Calculated properties

We ran r2SCAN+rVV10 on adsorbed H<sub>2</sub>O<sub>2</sub> on a bare β-Si<sub>3</sub>N<sub>4</sub> (0001) surface (undissociated, 0.67 molecules/nm²) (remark: the surface is metastable, as it has a lower form; at best metastable, as a reacted form is lower in r2SCAN+rVV10) and found that its net charge of the adsorbed species by Bader partitioning is -0.10 e and its ΔE<sub>vac</sub> on adsorption is -0.18 eV.
When HF-induced Si–Si bond scission in the silicon model cluster SiH(SiH<sub>3</sub>)<sub>2</sub>–SiH<sub>3</sub> in the aqueous phase (2 extra explicit H2O, [etchant] = 1 M, associative alternative to the lowest pathway found) is calculated with DLPNO-CCSD(T)/CBS//B3LYP-D4 plus ωB97M-V/SMD solvation (remark: this method missed its lab check), the Gibbs free energy barrier at 25 °C (largest rise from the reactants or any preceding minimum) is 154.0 kJ/mol.
When a Zn atom (bonded to 4 O at 1.95 to 2.06 Å) in indium zinc oxide (amorphous, 1 In per 5 Zn) (defect-free quenched configuration #6) is calculated with LAK on r2SCAN geometries (remark: such values missed their lab check; a learned potential made the glass), the C_Q (e²qQ/h) of ⁶⁷Zn is 22.4 MHz.
We ran DFT-HSE06 on near-interface N vacancy in Si<sub>3</sub>N<sub>4</sub>/GaN(1-100) (1.6 Å into the GaN from interface 2, at a site bonded to 4 Ga, Fermi level at the VBM of GaN, against N2 molecules) (remark: one site in one model; not converged with the cell's size; not checked against measurements) and found that its defect formation energy E<sub>f</sub> for q = +3 is -0.80 eV.
When the reaction Ir(cyclo[CH2CH2CHCHCH2CHCHCH])(Cp)* → Ir(Cp)* + cyclo[CH2CH2CHCHCH2CHCHCH]* on Ir(100) is calculated with rev-vdW-DF2 (remark: this method puts whole depositions too far uphill; an adsorbate's ring lies on the surface, and has nearly left its metal), the ΔE<sub>r</sub> (each adsorbed species calculated separately) is -0.70 eV.
When the Ir<sub>C</sub> defect in carbon (Fd-3m, No. 227) (M<sub>tot</sub> = 0 μ_B at q = +1, M<sub>tot</sub> = 1 μ_B at q = 0) is calculated with DFT-r2SCAN (remark: such values missed their lab check), the energy released on relaxing charge state +1 from the equilibrium geometry of charge state 0 to its own is 0.30 eV, the Huang–Rhys factor on the q = +1 potential energy surface, starting from the q = 0 structure is 9.9, the effective phonon energy ħΩ in charge state +1, along the +1/0 configuration coordinate is 30 meV, the energy released on relaxing charge state 0 from the equilibrium geometry of charge state +1 to its own is 0.25 eV, the Huang–Rhys factor on the q = 0 potential energy surface, starting from the q = +1 structure is 9.0 and the effective phonon energy ħΩ in charge state 0, along the +1/0 configuration coordinate is 28 meV.
When SiH2I adsorbed on Co/Si-terminated CoSi(100) precovered with 3.4 CO per nm² (1.17 nm² cell) is calculated with optB88-vdW//rev-vdW-DF2 (remark: the same calculation in rev-vdW-DF2 missed its lab check on clean surfaces), the energy of formation from SiH<sub>4</sub>(g), HI(g) and H<sub>2</sub>(g) is -2.65 eV and the adsorption energy difference from the bare surface (positive if weaker) is -0.11 eV.
We ran binary-encounter-Bethe (BEB) theory on G0W0 levels//ωB97X-D3(BJ) on gaseous PMe2(OiPr) (name: isopropoxydimethylphosphine) (remark: not checked against measurements) and found that its ⟨σ<sub>ion</sub> v⟩ for Maxwellian electrons at kT_e = 2 eV is 5.5e-16 m³/s, its ⟨σ<sub>ion</sub> v⟩ for Maxwellian electrons at kT_e = 3 eV is 4.2e-15 m³/s, its ⟨σ<sub>ion</sub> v⟩ for Maxwellian electrons at kT_e = 5 eV is 2.7e-14 m³/s and its ⟨σ<sub>ion</sub> v⟩ for Maxwellian electrons at kT_e = 10 eV is 1.4e-13 m³/s.
When Zn on Hf's site near the interface of amorphous HfO2 on amorphous In3GaZn2O8 (2.0 Å into the amorphous HfO2 from interface 1, at a site bonded to 8 O) is calculated with DFT-HSE06 (remark: one site in one model), the net spin magnetic moment in charge state +2 is 0.00 Bohr magnetons, the shortest bond length of the Zn atom, to O, charge state +2 is 1.882 Å and the Q(Zn) from IAO analysis, charge state +2 is 1.51 e.
When the W<sub>Hf</sub> defect in hafnium(IV) oxide (Pca2<sub>1</sub>, No. 29) (charge -2, spin 1, about C1 symmetry, nucleus: Hf with 7 O at 2.04 to 2.30 Å and 1 W at 2.88 Å, 2.88 Å from the atom with the most spin) is calculated with DD-PBE0 on HSE06 geometries (remark: hardly checked against measurements for such a metal; this charge is never the stable one; the electron may be partly the host's own; the isotropic part lacks core polarization), the Hf-177 isotropic HFCC is -8.89 MHz and the axial part (A∥ − A<sub>iso</sub>)/2 of the ¹⁷⁷Hf hyperfine tensor is -0.87 MHz.
When an H atom (neighbours In at 1.85 Å (which has 5 O), In at 2.03 Å (5 O); nearest O at 2.44 and 2.55 Å) at interstitial H (charge -1; as H on metal; nearest metals In at 1.8 Å, In at 2.0 Å, Ga at 3.2 Å, Zn at 3.3 Å and Ga at 3.5 Å) in amorphous In-Ga-Zn oxide (In:Ga:Zn = 3:1:1) is calculated with LAK on r2SCAN geometries (remark: such values missed their lab check, which had only other elements; a learned potential made the glass; usually not the lowest form at this charge), the ²H QCC (C_Q) is 0.044 MHz and the quadrupolar asymmetry is 0.55.
We ran ωB97X-D3(BJ) on the gas-phase reaction Ru(acac)2(CO) + SiH3NHSiH3 → RuH(N(SiH3)2)(acac)2(CO) (second reactant: a molecular model of an imide bridge; surface modeled: silicon nitride; acac: acetylacetonate) (remark: a species has a lower, rearranged form; the path may end in a higher isomer of the product) and found that its r_H–N (broken bond, product geometry) is 3.25 Å, its Mayer bond order between the formerly bonded H and N atoms in the product is 0.00, its Ru-H distance in the product (new bond) is 1.59 Å, its product Mayer bond order for the newly created Ru–H bond is 0.68, its Ru-N distance in the product (new bond) is 2.06 Å and its product Mayer bond order for the newly created Ru–N bond is 0.72.
We ran RPBE on r2SCAN geometries on ruthenium diffusing by the vacancy mechanism in rhodium monosilicide (Pnma, No. 62) (Rh-substitutional, in a pair with V_Rh, axes chosen so that c > a > b, rich limits at Δμ<sub>i</sub> = 0 or zero vacancy formation energy, whichever is reached first, without other compounds) (remark: the same calculation in r2SCAN missed its lab check; diffusion in real samples may be far faster) and found that its E<sub>a</sub> for diffusion, equilibrium c<sub>v</sub>, Rh-rich is 5.26 eV and its E<sub>a</sub> for diffusion, equilibrium c<sub>v</sub>, Si-rich is 3.68 eV.
We ran LAK on r2SCAN geometries on an In atom (bonded to 5 O; 3.31 Å from the defect) at an O vacancy holding one H (charge +1; as H on metal; the missing O was bonded to 1 In and 3 Zn; nearest metals In at 1.8 Å, Zn at 2.1 Å, Zn at 2.2 Å, Zn at 2.2 Å and In at 3.3 Å) in amorphous In-Zn oxide (In:Zn = 1:3) (remark: such values missed their lab check, which had only other elements; a learned potential made the glass) and found that its ¹¹⁵In C_Q is 285 MHz.
We ran r2SCAN with semicore states on a Ga atom (bonded to 4 O at 1.82 to 1.92 Å) (the lower in coupling of 2 such) in amorphous indium gallium zinc oxide with an atomic ratio of In:Ga:Zn = 1:2:1 (defect-free quenched configuration #6) (remark: such values missed their lab check; a learned potential made the glass; the sign means little, as η is near 1) and found that its ⁷¹Ga quadrupolar coupling constant C_Q is -12.7 MHz.
When the reaction CH2NH2* → CHNH2* + H* on Al/Cu-terminated η2-CuAl(001) (axes b < c < a) is calculated with r2SCAN+rVV10//rev-vdW-DF2 (remark: not checked against measurements), the ΔE<sub>r</sub> (each adsorbed species calculated separately) is 1.04 eV.